With hybrid DFT (HSE06), we obtain for a BaCF(010) slab in No. 12 (8.7 Å film) a surface energy per unit area of 0.50 J/m^2.